Formula	Symmetry	System	Method	Remark	Result	experimental value
VCo4Ga3 intermetallic	Cmcm	under 5 GPa	optPBE-vdW	-	theoretical energy band gap 0.00 eV	-
Ag4Ga4S6TeSe	P1	-	PET-MAD-S 1.6 (machine-learned potential)	-	formation energy from the elements -0.59 eV atom⁻¹	-
A15 V3Sn	Pm-3n	-	hybrid DFT (HSE06)	-	formation energy from the elements -0.15 eV atom⁻¹	formation enthalpy = -66.9 kJ/mol (cubic, 298 K)
Hf7W6O30	P3	-	DFT (r2SCAN)	-	lowest optical phonon frequency at Γ (imaginary shown as negative) 42.68 cm^-1	-
chalcopyrite ZnGeP2	I-42d	-	DFT (PBEsol)	-	electron effective mass m* 0.35 m_e	-
Ti3Nb3Pb2 intermetallic	R32	-	revTPSS	doubtful	reflectance (589 nm) 56.05 %; real part of the complex refractive index at 589 nm 3.253; extinction coefficient k at 589 nm 3.394; real part of the complex refractive index at 193 nm 1.767; extinction coefficient k at 193 nm 2.417	-
GaBN2	P-6m2	-	rev-vdW-DF2	doubtful	directionally averaged hole effective mass (harmonic mean) 0.507 m_e	-
platinum palladium germanide PtPdGe2	Pmn21	-0.75% (001) biaxial strain	hybrid DFT (HSE06)	-	electronic density of states near the Fermi level (within about 0.2 eV) 0.238 states/eV per atom; total energy per atom referenced to zero strain 1.285 meV per atom; average in-plane stress (tensile positive) -1.696 GPa	-
calcium cadmium sulfide CaCd2S3	C2/m	-	PET-OMat-S (machine-learned potential)	-	lowest optical phonon frequency at Γ (imaginary shown as negative) 63.03 cm^-1	-
C6H8N2O2	P21/c	under 8 GPa	DFT (LDA)	-	directionally averaged hole effective mass (harmonic mean) 1.553 m_e	-
YB6	Pm-3m	+2% biaxial strain in the (110) plane	PET-OMat-S (machine-learned potential)	-	total energy per atom referenced to zero strain 6.505 meV per atom; average in-plane stress (tensile positive) 5.246 GPa	-
Ag5PO4Te	P4/nmm	-	r²SCAN+D4	-	formation energy from the elements -0.99 eV atom⁻¹	-
C5H9Cl4Hg2NO2	P1	-	GAM	doubtful: it includes the strain energy of another functional's geometry	formation energy from the elements -0.47 eV atom⁻¹	-
YbPt5 intermetallic	P6/mmm	uniaxial strain ∥ [0001]: +0.8%	MACE-MPA-0 (machine-learned potential)	-	volume per atom 18.5 Å3/atom	-
Hf2Ir5Mn	Amm2	-	DFT (r2SCAN)	-	volume per atom 15.5 Å3/atom	-
indium gallium copper oxide InGaCuO4	R3m	-	DFT (PBEsol)	-	electronic density of states near the Fermi level (within about 0.2 eV) 0.382 states/eV per atom; near-E_F spin polarization -92.93 %; maximum spin magnetic moment on a single atom 0.627 Bohr magnetons	-